Computed values

DD-PBE0 on HSE06 geometries predicts that Cr on Hf's site in monoclinic HfO2 (P21/c) (charge 0, spin 1, about C1 symmetry, nucleus: O with 1 Cr at 1.81 Å and 2 Hf at 2.21 to 2.23 Å, 1.81 Å from the atom with the most spin) has an isotropic ¹⁷O hyperfine coupling a of 6.12 MHz, an axial ¹⁷O hyperfine coupling b (A∥ = a + 2b) of -6.47 MHz and a net spin on the atom (in its Voronoi cell) of -0.053 electrons.
DD-PBE0 on HSE06 geometries predicts that N_O–F_i in low quartz (SiO2) (charge -1, spin 1/2, about C1 symmetry, nucleus: O with 2 Si at 1.61 Å, 3.35 Å from the atom with the most spin) has an isotropic ¹⁷O hyperfine coupling a of -2.26 MHz, an axial ¹⁷O hyperfine coupling b (A∥ = a + 2b) of -0.71 MHz, a quadrupole coupling eQVzz/h of ¹⁷O of -5.67 MHz and a net spin on the atom (in its Voronoi cell) of 0.005 electrons.